DFT results

Cd2SSe [R3m], +1.5% biaxial strain in the (0001) plane, other dimensions held; DFT-PBE; electron effective mass m*: 0.07 m₀
In₂Hf₂O₇ [Fd-3m], at a pressure of 6 GPa; DFT-r2SCAN; electron effective mass m*: 0.24 m₀